1. Ca$_3$Ag$_2$Ga in P4/mmm: DFT (PBEsol) (remark: without LO-TO splitting) highest optical phonon frequency at Γ 179 cm^-1
2. MnAl (manganese aluminum) in Pm$\bar{3}$m, (111) plane strained biaxially by +1%: DFT (PBEsol) (remark: without LO-TO splitting) highest optical phonon frequency at Γ 353 cm^-1
3. Zr$_2$RuIn in P4/mmm: DFT (r2SCAN) (remark: without LO-TO splitting) highest optical phonon frequency at Γ 210 cm^-1
4. KCdSbCl$_6$ in P312, (0001) plane strained biaxially by -2%: DFT (PBEsol) (remark: without LO-TO splitting) highest optical phonon frequency at Γ 249 cm^-1
5. TiRhAl in P6$_3$/mmc: DFT (r2SCAN) (remark: without LO-TO splitting) highest optical phonon frequency at Γ 336 cm^-1
6. HfTeH$_2$ in R3m: DFT (r2SCAN) (remark: without LO-TO splitting) highest optical phonon frequency at Γ 1269 cm^-1
7. HfMoS$_2$Te$_2$ in P3m1: rVV10 (remark: without LO-TO splitting) highest optical phonon frequency at Γ 356 cm^-1
8. La$_2$Sc$_2$InN$_5$ in R3m: DFT (PBEsol) (remark: without LO-TO splitting) highest optical phonon frequency at Γ 547 cm^-1